At the r2SCAN meta-GGA level, MnPd7 intermetallic (#225) shows an imaginary part of the interband dielectric function at 0.5 eV of 62, an imaginary part of the interband dielectric function at 0.75 eV of 53, an imaginary part of the interband dielectric function at 1 eV of 40, an imaginary part of the interband dielectric function at 1.25 eV of 29, an imaginary part of the interband dielectric function at 1.5 eV of 22 and an imaginary part of the interband dielectric function at 2 eV of 14.
According to r2SCAN meta-GGA, PdCu2Au9 intermetallic (#123) has an imaginary part of the interband dielectric function at 3 eV of 8.8 and an imaginary part of the interband dielectric function at 5 eV of 4.8.
At the r2SCAN meta-GGA level, MgCu6Si2 (P4/mmm) shows an imaginary part of the interband dielectric function at 0.5 eV of 27, an imaginary part of the interband dielectric function at 0.75 eV of 20, an imaginary part of the interband dielectric function at 1 eV of 41, an imaginary part of the interband dielectric function at 1.25 eV of 37, an imaginary part of the interband dielectric function at 1.5 eV of 22 and an imaginary part of the interband dielectric function at 2 eV of 12.
According to r2SCAN meta-GGA, Mg2NiPd intermetallic (#123) has an imaginary part of the interband dielectric function at 0.5 eV of 54, an imaginary part of the interband dielectric function at 0.75 eV of 31, an imaginary part of the interband dielectric function at 1 eV of 21, an imaginary part of the interband dielectric function at 1.25 eV of 16, an imaginary part of the interband dielectric function at 1.5 eV of 13 and an imaginary part of the interband dielectric function at 2 eV of 11.
According to r2SCAN meta-GGA, Ti5Mo4Pd intermetallic (#123) has an imaginary part of the interband dielectric function at 3 eV of 18 and an imaginary part of the interband dielectric function at 5 eV of 13.
According to r2SCAN meta-GGA, Sr2MgPt3Si4 (strontium magnesium platinum silicide) (#115) has an imaginary part of the interband dielectric function at 0.5 eV of 57, an imaginary part of the interband dielectric function at 0.75 eV of 42, an imaginary part of the interband dielectric function at 1 eV of 21, an imaginary part of the interband dielectric function at 1.25 eV of 20, an imaginary part of the interband dielectric function at 1.5 eV of 19 and an imaginary part of the interband dielectric function at 2 eV of 10.
At the r2SCAN meta-GGA level, Cu2Ag5Au4 intermetallic (#10) shows an imaginary part of the interband dielectric function at 0.5 eV of 60, an imaginary part of the interband dielectric function at 0.75 eV of 36, an imaginary part of the interband dielectric function at 1 eV of 25, an imaginary part of the interband dielectric function at 1.25 eV of 18, an imaginary part of the interband dielectric function at 1.5 eV of 12 and an imaginary part of the interband dielectric function at 2 eV of 7.1.
At the r2SCAN meta-GGA level, Sr5SnGe2 (strontium tin germanide) (#140) shows an imaginary part of the interband dielectric function at 3 eV of 11 and an imaginary part of the interband dielectric function at 5 eV of 5.1.
According to r2SCAN meta-GGA, Ca2Cu5Zn5 intermetallic (#47) has an imaginary part of the interband dielectric function at 0.5 eV of 84, an imaginary part of the interband dielectric function at 0.75 eV of 46, an imaginary part of the interband dielectric function at 1 eV of 25, an imaginary part of the interband dielectric function at 1.25 eV of 15, an imaginary part of the interband dielectric function at 1.5 eV of 11 and an imaginary part of the interband dielectric function at 2 eV of 5.6.
At the r2SCAN meta-GGA level, SrCu3Si (strontium copper silicide) (#74) shows an imaginary part of the interband dielectric function at 0.5 eV of 42, an imaginary part of the interband dielectric function at 0.75 eV of 30, an imaginary part of the interband dielectric function at 1 eV of 28, an imaginary part of the interband dielectric function at 1.25 eV of 27, an imaginary part of the interband dielectric function at 1.5 eV of 25 and an imaginary part of the interband dielectric function at 2 eV of 16.
According to r2SCAN meta-GGA, Ca5Pd intermetallic (#51) has an imaginary part of the interband dielectric function at 0.5 eV of 87, an imaginary part of the interband dielectric function at 0.75 eV of 40, an imaginary part of the interband dielectric function at 1 eV of 20, an imaginary part of the interband dielectric function at 1.25 eV of 14, an imaginary part of the interband dielectric function at 1.5 eV of 10 and an imaginary part of the interband dielectric function at 2 eV of 4.7.
At the r2SCAN meta-GGA level, ordered Sr0.25Ca0.75Zn2 (#160) shows an imaginary part of the interband dielectric function at 3 eV of 4.4 and an imaginary part of the interband dielectric function at 5 eV of 6.5.